1. zinc-blende SiGe [F-43m], complex formed by phosphorus replacing silicon and a hydrogen interstitial, an ordered alloy, charge 0, atom: Ge with 1 P at 2.38 Å and 3 Si at 2.40 Å, 2.4 Å from the defect: r2SCAN ΔSCF (remark: such values missed their lab check; one k-point can split like atoms by about 0.3 eV) core-level Ge 2p binding-energy shift (relative to the perfect crystal) 0.22 eV, initial-state part of the Ge 2p shift (relative to the perfect crystal) 0.26 eV, final-state (screening) part of the Ge 2p shift (relative to the perfect crystal) -0.04 eV
2. alpha-quartz SiO2 [P3221], interstitial N: HSE06 (remark: a lower state may be missing; the carriers may be the host's own; a charge may not be stable; the host's gap may be too narrow; this method missed its lab check) transition level above valence band (+3/+2) 0.42 eV, transition level below conduction band (+3/+2) 7.40 eV
3. RuAl [Pm-3m], Pt on Ru's site: PBEsol on r2SCAN geometries (remark: not checked against measurements) solution energy (against bulk Pt and bulk Ru) -1.42 eV
4. tetragonal (P42/nmc) ZrO2 with Sr on 3.12% of the cation sites and compensating vacancies on 1.56% of the O sites, clamped to the polar phase's (001) plane at 0% biaxial strain, in its own lowest orientation, one quasi-random Zr31SrO63 cell: r2SCAN (remark: not checked against measurements; the tetragonal cell has distorted in this method) calculated band gap (counting any defect levels) 4.43 eV
5. amorphous InGaZnO4 cooled from the melt at 270 K/ps, O atom (bonded to 1 In and 3 Zn; 3.07 Å from the defect) at an O vacancy holding two H (charge +2; as one H on metal and a hydroxyl; the missing O was bonded to 2 In and 1 Ga; nearest metals Ga at 1.8 Å, In at 2.4 Å, Zn at 2.9 Å, In at 3.0 Å and In at 3.7 Å): r2SCAN (remark: such values missed their lab check; a learned potential made the glass) quadrupole coupling C_Q of ¹⁷O 3.01 MHz, field-gradient asymmetry η 0.48
6. formation of [Cu(C2O4)2(H2O)]²⁻ from [Cu(C2O4)(H2O)4] and C2O4²⁻ with release of 3 H2O in aqueous solution, ligand, in any protonation state: oxalate: r2SCAN-D4/SMD//B3LYP-D4 with no outer waters (remark: the same calculation in ωB97M-V/SMD missed its lab check; the method's mean absolute error on like measurements is 8.8 log units) log10 of the binding constant at 25 °C 15.0
7. surface reaction CH3NH2_ads → CH3NH_ads + H_ads on single-crystal Mo(321): rev-vdW-DF2 (remark: not checked against measurements) reaction energy (each species adsorbed separately) -1.25 eV
8. amorphous Si3N4 with 4.3 NH2 and 4.3 NH per nm², reaction N-H* + Ru(EtCp)(dmpd) → N-Ru(EtCp)* + Hdmpd (Ru(EtCp)(dmpd) = (2,4-dimethylpentadienyl)(ethylcyclopentadienyl)ruthenium) at a full inhibitor layer of butanal (bound by butanal → C4H8O*; 0.9 per nm²), 1.16 nm² cell, gas at 10 Pa: transition-state theory on rev-vdW-DF2//r2SCAN+rVV10 (remark: not checked against measurements; from a constrained structure, not a true saddle; its edge-sharing tetrahedra may be unusually reactive; one patch of a glass that a learned potential made; the slab has a lower form; with estimated vibrations) log10 of the reverse rate constant in s⁻¹ (250 °C) 7.1, log10 of the reaction probability per collision (250 °C) -11.0
9. dissociative ionization of gaseous RuCl2(CO)4 into RuCl(CO)4 + Cl⁺ + 2 e⁻ by electron impact: ωB97M-V//ωB97X-D3(BJ) (remark: not checked against measurements) thermochemical threshold energy at 0 K 16.18 eV
10. hexagonal Ru (ruthenium) [P6_3/mmc], constant hydrostatic P = 4 GPa, tension ∥ [0001], other σ_ij relaxed, σ and ε referenced to the state under P alone: RPBE (remark: not checked against measurements; in r2SCAN an instability sets in before the peak) ideal tensile strength (first peak of the true stress) 49.8 GPa, engineering tensile strain at the peak stress 17.5 %
11. an O vacancy in amorphous In-Zn oxide (In:Zn = 1:1), 162-atom sample no. 2: HSE06 + transition-state theory with r2SCAN prefactors (remark: a learned potential made the glass; not checked against measurements) log10 of the defect's diffusivity in cm²/s (charge +2, at 100 °C) -20.3, log10 of the defect's diffusivity in cm²/s (charge +2, at 200 °C) -16.6, log10 of the defect's diffusivity in cm²/s (charge +2, at 300 °C) -14.2, log10 of the defect's diffusivity in cm²/s (charge +2, at 400 °C) -12.4
12. monoclinic gallium oxide, vanadium replacing gallium, charge +2, on the Ga site with 4 O at 1.84 to 1.87 Å, atom: O with 1 V at 1.73 Å and 1 Ga at 2.11 Å, 1.7 Å from the defect: PBEsol ΔSCF on r2SCAN geometries (remark: such values missed their lab check) core-level O 1s binding-energy shift (relative to the same site in the perfect crystal) 0.93 eV, core-level O 1s binding-energy shift (relative to the mean over O's sites in the perfect crystal) 1.04 eV
13. the reaction CH3C(CH2)NCCH* → CH3C(CH)NCCH* + H* on Co/Si-terminated CoSi(100): r2SCAN+rVV10//rev-vdW-DF2 (remark: the same calculation in rev-vdW-DF2 missed its lab check; the slab's lower magnetic state isn't used) activation barrier from the adsorbed reactant 0.62 eV
14. α-Al2O3 [R-3c], Y on Al's site, in its lowest form at each charge: DD-r2SCAN (remark: the supercell may bias an open shell's anisotropy; not checked against measurements) slope of the formation energy with tensile biaxial strain in the (001) plane (charge +1, Fermi level at the valence band top) -383 meV/%, slope of the formation energy with tensile strain under uniaxial stress along [100] (charge +1, Fermi level at the valence band top, minimum over orientations) -156 meV/%, slope of the formation energy with tensile strain under uniaxial stress along [100] (charge +1, Fermi level at the valence band top, maximum over orientations) -108 meV/%
15. Mo2N(001) slab (β phase, Mo/N termination) with MoNCl adsorbed: rev-vdW-DF2 shortest bond from adsorbate Mo to surface Mo 2.66 Å, shortest bond from adsorbate Cl to surface Mo 2.56 Å, shortest bond from adsorbate N to surface Mo 1.98 Å, Mo-Cl bond length within the adsorbate 2.44 Å, Mo-N bond length within the adsorbate 1.78 Å
16. gaseous ScBr⁻, doublet, anion of: scandium monobromide: ωB97X-D3(BJ) zero-point energy 0.015 eV, harmonic wavenumber 240 cm-1
17. gaseous InCl2(dmae)⁺, doublet, rearranged, cation of: dichloro(2-dimethylaminoethoxo)indium: ωB97X-D3(BJ) zero-point energy 3.970 eV
18. the aqueous equilibrium [Co(H2O)6]²⁺ + CH3O3S⁻ ⇌ [Co(CH3O3S)(H2O)5]⁺ + H2O, ligand, in any protonation state: methanesulfonate: r2SCAN-D4/SMD//B3LYP-D4 with no outer waters (remark: the same calculation in ωB97M-V/SMD missed its lab check; the method's mean absolute error on like measurements is 8.8 log units) log10 of the binding constant at 25 °C 2.9
19. aminated m-HfO2(001) (3.8 μ-NH2 nm⁻², 3.8 μ-OH nm⁻²), surface O atom (bonded to 3 Hf; 1.8 Å below the surface's top heavy atom; one of 4 alike): r2SCAN ΔSCF on r2SCAN+rVV10 geometries (remark: its lab check passed, but had no case like this; the surface is metastable, as it has a lower form) core-level O 1s binding energy (from the vacuum level, calibrated to one measured line) 534.58 eV, core-level O 1s binding-energy shift (relative to the substrate's own line) -0.13 eV, initial-state part of the O 1s shift (relative to the substrate's own line) -0.24 eV, final-state (screening) part of the O 1s shift (relative to the substrate's own line) 0.11 eV
20. reaction cod* → cyclo[CH2CH2CHCHCH2CHCHCH]* + H* on Al-terminated θ-CuAl2(001), cod: 1,5-cyclooctadiene: r2SCAN+rVV10//rev-vdW-DF2 (remark: not checked against measurements) reaction energy (each species adsorbed separately) 0.37 eV
21. amorphous SiBCN with 8% H (modelled as Si28B24N54C8H10), reaction B-C + NH3 → B-NH2 + H-C of one molecule with one B-C bond, at one 1.64 Å bond picked for a low transition state and for a low product, with the attacked B bonded to 1 N and 2 C, and the leaving C to 2 B and 2 Si at angles of 91°, 117° and 121° to the bond: r2SCAN+rVV10 (remark: this method missed its lab check on reaction energies; the glass is a bond-switching model; this glass's gap and easiest reactions may be those of defects) reaction energy (from the free gas and the empty glass, negative if favourable) -2.08 eV
22. TaSi2 [P6222]: RPBE on rescaled r2SCAN geometries energy of formation -0.45 eV/atom; vs experiment: formation enthalpy = -27.9 kcal/mol, or -0.403 eV/atom (298 K)
23. bare W(110), tetrakis(dimethylamido)molybdenum adsorbed on a full inhibitor layer of butanethiol (bound by BuSH → C4H9* + S* + ½ H2; 2.7 per nm²), less one molecule per cell,, 1.48 nm² cell: r2SCAN+rVV10 (remark: it binds more strongly between the inhibitors) shortest distance from the molecule's H to the surface's W 2.49 Å, height of the precursor's Mo above the undisturbed layer's top heavy atom 1.2 Å, net Bader charge of the adsorbed molecule 0.23 e
24. midpoint of the 1/6[11-2](111) slip path in a random fcc Cu0.917Si0.083 alloy, without solute segregation: PBEsol on r2SCAN geometries (remark: not checked against measurements) generalized stacking fault energy 151 mJ/m²
25. bare TiN(100), reaction [C6H18NSi2]* + Ru(EtCp)2 → EtCp* + [C6H18NSi2]Ru(EtCp)* (Ru(EtCp)2 = bis(ethylcyclopentadienyl)ruthenium) at a full inhibitor layer of hexamethyldisilazane (bound by SiMe3(NHSiMe3) → Si2C6H18N* + ½ H2; 1.7 per nm²), less one molecule per cell,, 1.78 nm² cell: r2SCAN+rVV10 (remark: not checked against measurements; from a constrained structure, not a true saddle; its electronic state is in doubt) transition-state energy (relative to the separated reactants) 2.40 eV, activation barrier (from the adsorbed state) 3.73 eV
26. S_P in free-standing monolayer phosphorene: HSE06 (remark: a charge is only barely stable; such values missed their lab check) transition level above valence band (0/-1) 1.55 eV, transition level below conduction band (0/-1) 0.05 eV, transition level relative to the vacuum level (0/-1) -3.91 eV
27. one Ne atom on free-standing monolayer 1H-MoS2 with one Mo vacancy: transition-state theory on RPBE-D3(0) on r2SCAN+rVV10 geometries (remark: not checked against measurements; rough, by a factor of ten or more; no tunnelling) log10 of the rate of crossing the barrier through the sheet in s⁻¹ (per opening, from the gas at 1 bar, 25 °C) -39.5, log10 of the rate of crossing the barrier through the sheet in s⁻¹ (per opening, from the gas at 1 bar, 400 °C) -14.0
28. gas-phase reaction RhCp(CO)(NMe3) → RhCp(CO) + NMe3: ωB97M-V//PBE0-D3(BJ) (remark: not checked against measurements; a ground state's spin is unsure) bond dissociation enthalpy at 298 K 140.3 kJ/mol, Gibbs energy of reaction at 298 K and 1 bar 87 kJ/mol, Gibbs energy of reaction at 500 K and 1 bar 49 kJ/mol, Gibbs energy of reaction at 700 K and 1 bar 12 kJ/mol
29. Pca2₁ ZrO2 with 6.25% Ga on cation sites, compensated by vacancies on 1.56% of O sites, (001) layer biaxially strained by -1%, one Zr30Ga2O63 quasirandom cell, no configurational averaging: LDA (remark: not checked against measurements) lattice constant a 5.145 Å, lattice constant b 4.957 Å, lattice constant c 5.062 Å
30. AlN(0001) surface with hydrogen adatoms, reaction GeH4(g) + H* → GeH3* + H2(g) (exchange with a surface group; the molecule's H atom bonds to the surface group's H atom, and the rest of the molecule stays on the surface) at a surface Al atom, θ(H) = 3/4, in-plane cell area 1.00 nm²: transition-state theory on ωB97M-V//r2SCAN+rVV10 (remark: not checked against measurements) log10 of the rate of crossing the barrier in s⁻¹ (from the gas at 1 Torr, per free site, 1100 °C) 2.0, log10 of the rate of crossing the barrier in s⁻¹ (from the gas at 1 Torr, per free site, 1350 °C) 2.3, log10 of the rate of crossing the barrier in s⁻¹ (from the gas at 1 Torr, per free site, 1600 °C) 2.5, log10 of the rate constant of crossing the barrier in s⁻¹ (from the adsorbed state, 1100 °C) 7.4, log10 of the rate constant of crossing the barrier in s⁻¹ (from the adsorbed state, 1350 °C) 8.1, log10 of the rate constant of crossing the barrier in s⁻¹ (from the adsorbed state, 1600 °C) 8.7
31. oxygen-deficient Al-doped rutile TiO2 (2 Ti-site Al and 1 O vacancy in 8 f.u.), lowest-energy configuration found, relaxed to zero stress, space group Cm: PBEsol (remark: not checked against measurements; a lower form of the rutile cell exists) calculated band gap 2.17 eV
32. bare Co(0001) surface, O atom (bonded to C, and to Co of the surface) of intact adsorbed HCOOH, adsorption density 1.19 nm⁻²: r2SCAN on r2SCAN+rVV10 geometries Bader charge of O (ground state) -1.21 e, Bader charge of O (with the core hole, counting its charge) -0.76 e, adsorbate's gain of Bader electrons with the core hole (which overstates the charge transfer) 0.74